DFT results

titanium disilicide (TiSi₂) (Fddd), solute Sn atoms, chemical potentials bounded by the elemental phases or spontaneous vacancy formation, competing compounds not considered
functional: PBEsol on r²SCAN geometries
remark: the same calculation in r2SCAN missed its lab check
Ti-rich equilibrium activation enthalpy of diffusion via V_Si, with its most stable site as the zero of energy: 2.46 eV
equilibrium activation energy Q for diffusion via Si vacancies in the Si-rich limit, measured from its lowest-energy site: 3.47 eV

amorphous SiO₂ with a surface OH density of 4.1 nm⁻², band of the umbrella of CH3 bonded to C (mixed with the wag of CH2 bonded to C and N; 4 modes per cell) at the reacting site before the step O-H* + O-Hf(NEtMe)3* → (O)2Hf(NEtMe)2* + HNEtMe (earlier: Hf(NEtMe)4 binds at O-H and loses NEtMe as HNEtMe), 1.5 nm² surface cell
functional: r²SCAN+rVV10
remark: such values missed their lab check in r2SCAN+rVV10; one small patch, and a learned potential made the glass
intensity-weighted mean harmonic frequency: 1393 cm^-1

wurtzite AlN co-doped with Zn (25% of cation sites) and Ti (25% of cation sites), relaxed lattice parameters and positions (zero stress), one Al₂₄Zn₁₂Ti₁₂N₄₈ SQS, no configurational averaging
functional: r²SCAN+rVV10
(Z*11 + Z*22)/2 of Al, mean, with axis 3 along c: 2.75 e
mean Z*zz of Al (z ∥ c): 2.86 e
(Z*11 + Z*22)/2 of Zn, mean, with axis 3 along c: 1.91 e
mean Z*zz of Zn (z ∥ c): 2.07 e
(Z*11 + Z*22)/2 of Ti, mean, with axis 3 along c: 3.55 e
mean Z*zz of Ti (z ∥ c): 3.81 e

the gas-phase ligand exchange WCl5 + SiH(CH3)3 → WHCl4 + SiCl(CH3)3
functional: PW6B95-D3(BJ)//ωB97X-D3(BJ)
remark: not checked against measurements; strong spin-orbit coupling is left out
enthalpic barrier at 298 K from infinitely separated reactants along the doublet reaction path: 18.4 kJ/mol

fivefold site of ScF₃(100), reaction Sc(py)* + 3 F* → Sc vacancy + ScF3(py)(g) (py = pyridine) at a top Sc atom (originally bonded to 5 F), 1.62 nm² supercell
functional: HSE06-D3(BJ)//r²SCAN+rVV10
remark: not checked against measurements; the vacancy's form may be peculiar to r2SCAN+rVV10
energy to desorb the etch product: 6.05 eV

4H-SiC (P63mc), interstitial N, in the lowest form on its migration path
functional: DFT-HSE06
remark: a rival form or path lies close; the supercell may bias an open shell's anisotropy; not checked against measurements
P_min (q = 0), lowest principal value of the elastic dipole tensor Pij (P > 0 for expansion): 8.7 eV
second-largest principal component of the elastic dipole tensor for charge state 0 (positive if the defect expands the lattice): 8.9 eV
highest principal component of the elastic dipole tensor, P_max (charge state 0, positive for expansion of the host): 31.5 eV

coincidence interface of tetragonal MoSi2(110) with Si-terminated 3C-SiC(111), 4:9 heterointerface supercell, azimuthal angle 0.1°, misfit strain of -2% and -2.3% accommodated in SiC
functional: RPBE
remark: the same calculation in r2SCAN missed its lab check; an idealized interface
thermodynamic work of adhesion: 2.97 J m-2

gas-phase reaction TiCp(NH2)3 → TiCp(NH2)2 + NH2
functional: a collision-limit estimate on PBE0-D3(BJ)
remark: not checked against measurements
log10(k∞,max/s⁻¹) at 200 °C: -13.7
log10(k∞,max/s⁻¹) at 300 °C: -8.0
log10(k∞,max/s⁻¹) at 400 °C: -4.0

amorphous In-Ga-Zn-O (In:Ga:Zn = 2:1:2), In atom (bonded to 5 O at 2.10 to 2.15 Å), pristine, quenched model 3
functional: DFT-r2SCAN
remark: such values missed their lab check, which had only other elements; a learned potential made the glass
QCC C_Q for In-115: 205 MHz
electric field gradient asymmetry parameter: 0.21

polar orthorhombic (Pca21) Hf0.5Zr0.5O2 with Gd on 12.5% of the cation sites, Ge on 6.25% of the cation sites and compensating vacancies on 3.12% of the O sites, stress-free, one quasi-random Hf13Zr13Gd4Ge2O62 cell
functional: r²SCAN+rVV10
remark: not checked against measurements
bulk modulus K (VRH): 198 GPa
shear modulus (Voigt–Reuss–Hill average): 83 GPa

pristine Ru(0001) after an uptake of 1.3 H atoms nm⁻², recoil ejection of H from the surface, PKA: outermost H with 3 H–Ru bonds to the surface, E_PKA = 3.067 eV, direction: outward normal, cell: 0.76 nm², temperature: 0 K, one trajectory
functional: r²SCAN molecular dynamics
change in potential energy ΔU at t = 2.29 fs: 0.54 eV
change in potential energy ΔU at t = 5 fs: 1.57 eV
change in potential energy ΔU at t = 8.83 fs: 2.44 eV
change in potential energy ΔU at t = 13.66 fs: 2.75 eV
change in potential energy ΔU at t = 22.12 fs: 2.90 eV

c-silicon, Va_Si defect, total magnetic moment 1 μB for q = -1 and 0 μB for q = -2
functional: HISS
remark: the spin is unsure; such values missed their lab check
lattice relaxation energy in charge state -1, starting from the relaxed structure of charge state -2: 0.37 eV
lattice relaxation energy in charge state -2, starting from the relaxed structure of charge state -1: 0.34 eV